| formula | case | theory | remark | initial-state part of BE(In 3d5/2) − BE(3d5/2 of In bonded to 3 Cl in InCl₃ gas) [eV] |
|---|---|---|---|---|
| SiO₂(101) (α-cristobalite, single SiOH: 4.9 nm⁻²) | In atom (in C6H18ClInSbSi2; bonded to Cl and Sb, and to 2 O of the surface) of the adsorbed product of the step O-InCl2* + Sb(SiMe3)3 → O-InCl(Sb(SiMe3)2)* + SiMe3Cl (earlier: InCl3 monomer binds at O-H and loses Cl as HCl), surface coverage 0.61 nm⁻² | r2SCAN ΔSCF on r2SCAN+rVV10 geometries | not checked against measurements; the product may have lower forms | -1.22 |